Simulation summary

| Crystal | Space group | Case | Functional | Remark | DOS near EF (about ±0.2 eV) [states/eV per atom] |
|---|---|---|---|---|---|
| WMo | - | (001) film, about 9 Å thick ({110} on the underlying cubic axes) | DFT (LDA) | - | 0.796 |
| orthorhombic Mg₃Cu₅(010) slab | Amm2, #38 | 6.0 Å film | DFT-PBE | doubtful: the k-mesh, or the interpolation on it, may be too coarse | 0.435 |